ditantalum silicide (space group I4/mcm, No. 140), freestanding nanowire (growth direction [110], diameter 0.48 nm), 10 atoms per repeat, as Ta6Si4, in a competing spin state with moments of up to 0.6 μB that sum to 1.13 μB
functional: DFT (r2SCAN)
remark: not checked against measurements; magnetic here, unlike the bulk, perhaps spuriously; another spin state competes
ballistic conductance per cross-sectional area (300 K, current along the wire): 0.842 ×10¹⁵ S/m²